Simulation summary

reaction Mo((CH3)3CN)2(N(CH3)2)2* → Mo(CH3C(CH2)(CH3)N)((CH3)3CN)(N(CH3)2)2* + H* on Mo(110)
functional: harmonic transition-state theory on optB88-vdW//rev-vdW-DF2
remark: the same calculation in rev-vdW-DF2 missed its lab check on barriers
base-10 logarithm of the forward reaction rate constant in s⁻¹ at 200 °C: 5.1
base-10 logarithm of the forward reaction rate constant in s⁻¹ at 300 °C: 6.4
base-10 logarithm of the forward reaction rate constant in s⁻¹ at 400 °C: 7.3
log10 k_b (s⁻¹ per site, unit coverages) at 300 °C: 3.0
log10 of the reaction probability per gas-surface collision at 300 °C: 0.0

SiHOH* dissociation into OH* and SiH* on Ru(10-11)
functional: harmonic transition-state theory on r2SCAN+rVV10//rev-vdW-DF2
remark: the same calculation in rev-vdW-DF2 missed its lab check on barriers
base-10 logarithm of the forward reaction rate constant in s⁻¹ at 200 °C: 3.9
base-10 logarithm of the forward reaction rate constant in s⁻¹ at 300 °C: 5.3
base-10 logarithm of the forward reaction rate constant in s⁻¹ at 400 °C: 6.3
log10 k_b (s⁻¹ per site, unit coverages) at 300 °C: 4.8

the reaction CH3CHCH2* → CH3CHCH* + H* on Si-terminated NbSi2(10-12)
functional: harmonic transition-state theory on rev-vdW-DF2
remark: this method missed its lab check on barriers
base-10 logarithm of the forward reaction rate constant in s⁻¹ at 200 °C: 5.8
base-10 logarithm of the forward reaction rate constant in s⁻¹ at 300 °C: 7.1
base-10 logarithm of the forward reaction rate constant in s⁻¹ at 400 °C: 8.0
log10 k_b (s⁻¹ per site, unit coverages) at 300 °C: 3.5
log10 of the reaction probability per gas-surface collision at 300 °C: -1.7

RuH(PF3)2* ⟶ Ru(PF3)2* + H* dissociation on the mixed Ru/Si-terminated (110) facet of RuSi (CsCl type)
functional: harmonic transition-state theory on RPBE//rev-vdW-DF2
base-10 logarithm of the forward reaction rate constant in s⁻¹ at 200 °C: 7.1
base-10 logarithm of the forward reaction rate constant in s⁻¹ at 300 °C: 8.2
base-10 logarithm of the forward reaction rate constant in s⁻¹ at 400 °C: 8.9
log10 k_b (s⁻¹ per site, unit coverages) at 300 °C: 10.3

CH2CHCCH* ⟶ CH2CHCC* + H* at the Si-terminated (011) facet of PtSi (lattice constants b < a < c)
functional: harmonic transition-state theory on optB88-vdW//rev-vdW-DF2
remark: the same calculation in rev-vdW-DF2 missed its lab check on barriers
base-10 logarithm of the forward reaction rate constant in s⁻¹ at 200 °C: -7.1
base-10 logarithm of the forward reaction rate constant in s⁻¹ at 300 °C: -3.6
base-10 logarithm of the forward reaction rate constant in s⁻¹ at 400 °C: -1.1
log10 of the reaction probability per gas-surface collision at 300 °C: 0.0

TiCl2* + H* → TiCl* + HCl* on the Si-terminated TiSi(210) surface (b < c < a)
functional: harmonic transition-state theory on optB88-vdW//rev-vdW-DF2
remark: the same calculation in rev-vdW-DF2 missed its lab check on barriers; a stray imaginary mode, so a lower structure may lie near; no saddle was found on the path
200 °C forward rate constant per site at unit coverages, log10(k/s⁻¹): -12.0
300 °C forward rate constant per site at unit coverages, log10(k/s⁻¹): -7.0
400 °C forward rate constant per site at unit coverages, log10(k/s⁻¹): -3.5
log10 k_b (s⁻¹ per site, unit coverages) at 300 °C: 12.5

reaction Mo(N(CH3)2)2(NH)* → Mo(N(CH3)2)2N* + H* on Mo/N-terminated β-Mo2N(001)
functional: harmonic transition-state theory on r2SCAN+rVV10//rev-vdW-DF2
remark: the same calculation in rev-vdW-DF2 missed its lab check on barriers
base-10 logarithm of the forward reaction rate constant in s⁻¹ at 200 °C: 6.0
base-10 logarithm of the forward reaction rate constant in s⁻¹ at 300 °C: 7.3
base-10 logarithm of the forward reaction rate constant in s⁻¹ at 400 °C: 8.3
log10 k_b (s⁻¹ per site, unit coverages) at 300 °C: 2.7

the reaction CHNH* → CNH* + H* on Si-terminated ZrSi2(021) (axes c < a < b)
functional: harmonic transition-state theory on RPBE//rev-vdW-DF2
base-10 logarithm of the forward reaction rate constant in s⁻¹ at 200 °C: 1.6
base-10 logarithm of the forward reaction rate constant in s⁻¹ at 300 °C: 3.5
base-10 logarithm of the forward reaction rate constant in s⁻¹ at 400 °C: 4.9
log10 k_b (s⁻¹ per site, unit coverages) at 300 °C: 7.4

elementary step NH3(ads) + F(ads) → NH2(ads) + HF(ads) on C54-TiSi2(111) with Si termination
functional: harmonic transition-state theory on rev-vdW-DF2
remark: this method missed its lab check on barriers
200 °C forward rate constant per site at unit coverages, log10(k/s⁻¹): 3.3
300 °C forward rate constant per site at unit coverages, log10(k/s⁻¹): 4.9
400 °C forward rate constant per site at unit coverages, log10(k/s⁻¹): 6.0
log10 k_b (s⁻¹ per site, unit coverages) at 300 °C: 10.6

reaction Al(N(CH3)2)2(EtCp)* → Al(N(CH3)2)2* + (EtCp)* on Al-terminated RuAl(100)
functional: harmonic transition-state theory on rev-vdW-DF2
remark: this method missed its lab check on barriers
base-10 logarithm of the forward reaction rate constant in s⁻¹ at 200 °C: 8.4
base-10 logarithm of the forward reaction rate constant in s⁻¹ at 300 °C: 9.4
base-10 logarithm of the forward reaction rate constant in s⁻¹ at 400 °C: 10.1
log10 k_b (s⁻¹ per site, unit coverages) at 300 °C: 9.6
log10 of the reaction probability per gas-surface collision at 300 °C: 0.0

Ti(cyclo[CCHCHCHCHCH])* dissociation on Al-terminated Al3Ti(110) (forming Ti* + cyclo[CCHCHCHCHCH]*)
functional: harmonic transition-state theory on rev-vdW-DF2
remark: this method missed its lab check on barriers; the saddle has no imaginary mode on a rigid slab; the program warned about an electronic state
base-10 logarithm of the forward reaction rate constant in s⁻¹ at 200 °C: -7.0
base-10 logarithm of the forward reaction rate constant in s⁻¹ at 300 °C: -3.4
base-10 logarithm of the forward reaction rate constant in s⁻¹ at 400 °C: -0.8
log10 k_b (s⁻¹ per site, unit coverages) at 300 °C: 9.3

cyclo[C(CHC)CCCHCH]* → CCHCHC(C)CHC* on Ir(111)
functional: harmonic transition-state theory on optB88-vdW//rev-vdW-DF2
remark: the same calculation in rev-vdW-DF2 missed its lab check on barriers; the saddle has no imaginary mode on a rigid slab; DFT didn't follow the whole path
base-10 logarithm of the forward reaction rate constant in s⁻¹ at 200 °C: 10.6
base-10 logarithm of the forward reaction rate constant in s⁻¹ at 300 °C: 11.0
base-10 logarithm of the forward reaction rate constant in s⁻¹ at 400 °C: 11.3
common logarithm of the rate constant of the back reaction in s⁻¹ at 300 °C: 4.4

the reaction (Cp)* → cyclo[CCHCHCHCH]* + H* on Al-terminated Al3Ta(110)
functional: harmonic transition-state theory on rev-vdW-DF2
remark: this method missed its lab check on barriers
base-10 logarithm of the forward reaction rate constant in s⁻¹ at 200 °C: -2.2
base-10 logarithm of the forward reaction rate constant in s⁻¹ at 300 °C: 0.4
base-10 logarithm of the forward reaction rate constant in s⁻¹ at 400 °C: 2.2
log10 k_b (s⁻¹ per site, unit coverages) at 300 °C: 7.4

C2H6(a) → 2 CH3(a) over the N/Ti-terminated TiN(100) facet
functional: harmonic transition-state theory on r2SCAN+rVV10//rev-vdW-DF2
remark: the same calculation in rev-vdW-DF2 missed its lab check on barriers
base-10 logarithm of the forward reaction rate constant in s⁻¹ at 200 °C: -18.0
base-10 logarithm of the forward reaction rate constant in s⁻¹ at 300 °C: -12.8
base-10 logarithm of the forward reaction rate constant in s⁻¹ at 400 °C: -9.1
log10 k_b (s⁻¹ per site, unit coverages) at 300 °C: -10.1
log10 of the reaction probability per gas-surface collision at 300 °C: -24.5

reaction Si(CH3)2(N(C(CH3)(NCH(CH3)2))(CH(CH3)2))* → iPr-amd* + Si(CH3)2* on Cu(111), iPr-amd: N,N'-diisopropylacetamidinate
functional: harmonic transition-state theory on rev-vdW-DF2
remark: this method missed its lab check on barriers
base-10 logarithm of the forward reaction rate constant in s⁻¹ at 200 °C: 6.1
base-10 logarithm of the forward reaction rate constant in s⁻¹ at 300 °C: 7.3
base-10 logarithm of the forward reaction rate constant in s⁻¹ at 400 °C: 8.1
log10 k_b (s⁻¹ per site, unit coverages) at 300 °C: 7.8

the reaction SiIN(C(CH3)(NCH3))(CH3)* → Me-amd* + SiI* on Co/Si-terminated CoSi(100), Me-amd: N,N'-dimethylacetamidinate
functional: harmonic transition-state theory on optB88-vdW//rev-vdW-DF2
remark: the same calculation in rev-vdW-DF2 missed its lab check on barriers; an adsorbate has partly split; close to its periodic image, so may depend on the cell's size
base-10 logarithm of the forward reaction rate constant in s⁻¹ at 200 °C: 11.6
base-10 logarithm of the forward reaction rate constant in s⁻¹ at 300 °C: 11.7
base-10 logarithm of the forward reaction rate constant in s⁻¹ at 400 °C: 11.8

reaction Rh(acac)(cod)* → Rh(acac)* + cod* on Rh(111) precovered with 3.8 NH per nm², 1.57 nm² cell, acac: acetylacetonate, cod: 1,5-cyclooctadiene
functional: harmonic transition-state theory on r2SCAN+rVV10//rev-vdW-DF2
remark: the same calculation in rev-vdW-DF2 missed its lab check on clean surfaces' barriers; DFT didn't follow the whole path; the slab's lower magnetic state isn't used; may be too fast, as any rise to the separated fragments isn't counted
base-10 logarithm of the forward reaction rate constant in s⁻¹ at 200 °C: -9.9
base-10 logarithm of the forward reaction rate constant in s⁻¹ at 300 °C: -5.6
base-10 logarithm of the forward reaction rate constant in s⁻¹ at 400 °C: -2.6
log10(s_r) at 300 °C, with s_r the reactive sticking coefficient without blocking by the layer: -3.1

cleavage of hydrogen from surface-bound CH3CNC(CH2)CH2, with CH2C(CH2)NCCH2 and H both staying adsorbed, on θ-CuAl2(001) terminated by aluminum
functional: harmonic transition-state theory on r2SCAN+rVV10//rev-vdW-DF2
remark: the same calculation in rev-vdW-DF2 missed its lab check on barriers; the surface itself rearranges
base-10 logarithm of the forward reaction rate constant in s⁻¹ at 200 °C: 4.0
base-10 logarithm of the forward reaction rate constant in s⁻¹ at 300 °C: 5.6
base-10 logarithm of the forward reaction rate constant in s⁻¹ at 400 °C: 6.7
log10 k_b (s⁻¹ per site, unit coverages) at 300 °C: 6.1

splitting of chemisorbed SiICH3 into adsorbed SiCH3 and an iodine adatom on Si-terminated MoSi2(112) with the tetragonal structure
functional: harmonic transition-state theory on optB88-vdW//rev-vdW-DF2
remark: the same calculation in rev-vdW-DF2 missed its lab check on barriers; the saddle is mainly another motion than the bond's breaking
base-10 logarithm of the forward reaction rate constant in s⁻¹ at 200 °C: 11.0
base-10 logarithm of the forward reaction rate constant in s⁻¹ at 300 °C: 11.2
base-10 logarithm of the forward reaction rate constant in s⁻¹ at 400 °C: 11.4

Si2H6* dissociation to 2 SiH3* on the Si termination of Mo3Si(110)
functional: harmonic transition-state theory on optB88-vdW//rev-vdW-DF2
remark: the same calculation in rev-vdW-DF2 missed its lab check on barriers; an adsorbate has partly split; an earlier saddle may be higher
base-10 logarithm of the forward reaction rate constant in s⁻¹ at 200 °C: 11.5
base-10 logarithm of the forward reaction rate constant in s⁻¹ at 300 °C: 11.7
base-10 logarithm of the forward reaction rate constant in s⁻¹ at 400 °C: 11.9

dissociation of adsorbed Al(CH3CH(CH2)CH3)2Cl into adsorbed Al(CH3CH(CH2)CH3)Cl and CH3CH(CH2)CH3 on Al/Ni-terminated NiAl(110)
functional: harmonic transition-state theory on rev-vdW-DF2
remark: this method missed its lab check on barriers
base-10 logarithm of the forward reaction rate constant in s⁻¹ at 200 °C: 9.5
base-10 logarithm of the forward reaction rate constant in s⁻¹ at 300 °C: 10.0
base-10 logarithm of the forward reaction rate constant in s⁻¹ at 400 °C: 10.4
log10 k_b (s⁻¹ per site, unit coverages) at 300 °C: 10.4
log10 of the reaction probability per gas-surface collision at 300 °C: 0.0

splitting of chemisorbed CH3NH into adsorbed CH3N and a hydrogen adatom on Si-terminated WSi2(112) with the tetragonal structure
functional: harmonic transition-state theory on rev-vdW-DF2
remark: this method missed its lab check on barriers; the surface itself rearranges
base-10 logarithm of the forward reaction rate constant in s⁻¹ at 200 °C: -3.3
base-10 logarithm of the forward reaction rate constant in s⁻¹ at 300 °C: -0.6
base-10 logarithm of the forward reaction rate constant in s⁻¹ at 400 °C: 1.2
log10 k_b (s⁻¹ per site, unit coverages) at 300 °C: -1.2

surface step NH3* + O* → NH2* + OH* on the Al/Co-terminated (110) face of CoAl
functional: harmonic transition-state theory on optB88-vdW//rev-vdW-DF2
remark: the same calculation in rev-vdW-DF2 missed its lab check on barriers; a lower minimum lies just before the saddle
200 °C forward rate constant per site at unit coverages, log10(k/s⁻¹): 3.7
300 °C forward rate constant per site at unit coverages, log10(k/s⁻¹): 5.2
400 °C forward rate constant per site at unit coverages, log10(k/s⁻¹): 6.2

I transfer from adsorbed SiH2I to the Ni/Si-terminated NiSi(010) surface (unit cell with b < a < c) to give SiH2* and I*
functional: harmonic transition-state theory on rev-vdW-DF2
remark: this method missed its lab check on barriers
base-10 logarithm of the forward reaction rate constant in s⁻¹ at 200 °C: 10.3
base-10 logarithm of the forward reaction rate constant in s⁻¹ at 300 °C: 10.7
base-10 logarithm of the forward reaction rate constant in s⁻¹ at 400 °C: 10.9
log10 k_b (s⁻¹ per site, unit coverages) at 300 °C: 3.4